{"compound": "elementary step CH3C(CH3)CH3* + * → CH3C(CH2)CH3* + H* on NiAl(100) with Al termination", "method": "rev-vdW-DF2", "C-H distance in the transition state (breaking bond) [Å]": 1.57, "magnitude of the transition state's imaginary frequency (rigid slab) [cm-1]": 1296, "net Bader charge on the adsorbate in the transition state [e]": -1.47, "zero-point correction to the forward barrier [eV]": -0.19}
{"compound": "hafnium zirconate", "space_group": "P21", "system": "zinc dopant on a zirconium site, ordered alloy", "method": "r2SCAN", "Bader charge of the Zn atom (defect charge 0) [e]": 1.40, "Bader charge of the Zn atom (defect charge -2) [e]": 1.40}